DFT results

With rev-vdW-DF2, we obtain for Al(iPr-amd)I2 adsorbed on Al/Cu-terminated θ-CuAl2(101) (iPr-amd: N,N'-diisopropylacetamidinate) (remark: some starts fell apart, so it may be short-lived) a longest C-N bond length in the adsorbate of 1.49 Å and a longest Al-I bond length in the adsorbate of 2.73 Å.